Calculated properties

We ran r2SCAN meta-GGA on Ag2GaAl6 (#71) and found that its density of states at the Fermi level is 0.37 per eV per atom.
When VMnSi (#189) is calculated with r2SCAN meta-GGA, the density of states at the Fermi level is 0.65 per eV per atom.
We ran r2SCAN meta-GGA on TiNbSnC (#164) and found that its density of states at the Fermi level is 0.45 per eV per atom.
We ran r2SCAN meta-GGA on Ti5NbIr2 (#115) and found that its density of states at the Fermi level is 0.92 per eV per atom.
When IrPdZnIn (#47) is calculated with r2SCAN meta-GGA, the density of states at the Fermi level is 0.26 per eV per atom.
We ran r²SCAN+rVV10 on Y4Bi2N (#139) and found that its density of states at the Fermi level is 0.71 per eV per atom.
We ran r2SCAN meta-GGA on MnRuAs (#62) and found that its density of states at the Fermi level is 0.12 per eV per atom.
When Ni3Bi2 (P-3m1) is calculated with r²SCAN+rVV10, the density of states at the Fermi level is 0.83 per eV per atom.
When AlRh2O6 (P42/mnm) is calculated with r2SCAN meta-GGA, the density of states at the Fermi level is 0.31 per eV per atom.
When MgVB4 (P6/mmm) is calculated with r2SCAN meta-GGA, the density of states at the Fermi level is 0.18 per eV per atom.
When CaSn (#139) is calculated with r2SCAN meta-GGA, the density of states at the Fermi level is 0.34 per eV per atom.
We ran r2SCAN meta-GGA on Sr2AgZnN (P21/m) and found that its density of states at the Fermi level is 0.35 per eV per atom.
When Ba2Y2Bi2S (#139) is calculated with r²SCAN+rVV10, the density of states at the Fermi level is 0.82 per eV per atom.
We ran r2SCAN meta-GGA on RhAl6 (Cmcm) and found that its density of states at the Fermi level is 0.35 per eV per atom.
When LaAu2In4 (#62) is calculated with r2SCAN meta-GGA, the density of states at the Fermi level is 0.30 per eV per atom.
When HfPdAu (#107) is calculated with r2SCAN meta-GGA, the density of states at the Fermi level is 0.33 per eV per atom.
We ran r2SCAN meta-GGA on InSn4Bi (C2/m) and found that its density of states at the Fermi level is 0.48 per eV per atom.
We ran r2SCAN meta-GGA on Zr5AlSb3 (#193) and found that its density of states at the Fermi level is 0.46 per eV per atom.
We ran r2SCAN meta-GGA on CaNi5In7 (#44) and found that its density of states at the Fermi level is 0.59 per eV per atom.
When BaPt2Si4 (#139) is calculated with r2SCAN meta-GGA, the density of states at the Fermi level is 0.47 per eV per atom.
We ran r2SCAN meta-GGA on ScMg2Ag3 (#123) and found that its density of states at the Fermi level is 0.47 per eV per atom.
When Ti2PdN (#63) is calculated with r2SCAN meta-GGA, the density of states at the Fermi level is 0.48 per eV per atom.
When HfPtCuAl (#216) is calculated with r2SCAN meta-GGA, the density of states at the Fermi level is 0.33 per eV per atom.
We ran r2SCAN meta-GGA on Y2In3 (#64) and found that its density of states at the Fermi level is 0.71 per eV per atom.